Simulation summary

Q: What does PBEsol on HSE06 geometries give for the complex formed by a vanadium atom occupying a Si lattice site and a Sc atom occupying a Si lattice site in 4H-silicon carbide [P6<sub>3</sub>mc, hexagonal] (4H, q = -1, S = 1/2, Si(k)–Si(k) sites, approx. C1 symmetry)?
A: The summed spin population Σρ(C) is 0.00 electrons, the summed spin population Σρ(Sc) is 0.00 electrons, the summed spin population Σρ(Si) is 0.11 electrons and the summed spin population Σρ(V) is 0.89 electrons.

Q: What does r²SCAN on HSE06 geometries give for the Te–C complex (Te<sub>Si</sub>–C<sub>Si</sub>) in diamond cubic silicon [Fd-3m, cubic] (spin-1/2 defect with charge +1 in a roughly C_3v configuration) (remark: sensitive to the k-mesh)?
A: The summed spin population Σρ(C) is 0.58 electrons, the summed spin population Σρ(Si) is 0.37 electrons and the summed spin population Σρ(Te) is 0.05 electrons.

Q: What does r²SCAN on HSE06 geometries give for Os at a substitutional site in cubic diamond (carbon) (defect charge +1, total spin 1/2, point symmetry close to D2d) (remark: another electronic state than HSE06's)?
A: The summed spin population Σρ(C) is 0.31 electrons and the summed spin population Σρ(Os) is 0.69 electrons.

Task: estimate the DD-PBE0 on HSE06 geometries result for the Cl–C complex (Cl<sub>O</sub>–C<sub>O</sub>) in monoclinic zirconia (-2 charge state, spin-1/2, at O sites with 4 and 3 Zr neighbors at average distances of 2.21 and 2.09 Å respectively, near-C1 symmetry).
Answer: summed spin population Σρ(C) 0.00 electrons, summed spin population Σρ(Cl) 0.01 electrons, summed spin population Σρ(O) 0.28 electrons and summed spin population Σρ(Zr) 0.70 electrons

Q: What does PBEsol on HSE06 geometries give for the La–C complex (La<sub>Hf</sub>–C<sub>O</sub>) in monoclinic hafnium oxide (-2 charge state, spin-1/2, at the O site with 4 Hf neighbors at an average distance of 2.20 Å, near-C1 symmetry)?
A: The summed spin population Σρ(C) is 0.65 electrons, the summed spin population Σρ(Hf) is 0.07 electrons, the summed spin population Σρ(La) is 0.09 electrons and the summed spin population Σρ(O) is 0.19 electrons.

Q: What does PBEsol on HSE06 geometries give for C on O's site next to Ti on Hf's site in HfZrO4 [Pc] (polar orthorhombic phase, Hf and Zr in alternate (001) planes, charge +1, spin 1/2, on the O site with 2 Hf and 1 Zr at a mean 2.11 Å, about C1 symmetry) (remark: this charge is never the stable one)?
A: The summed spin population Σρ(C) is 0.54 electrons, the summed spin population Σρ(Hf) is 0.07 electrons, the summed spin population Σρ(O) is 0.30 electrons, the summed spin population Σρ(Ti) is -0.02 electrons and the summed spin population Σρ(Zr) is 0.11 electrons.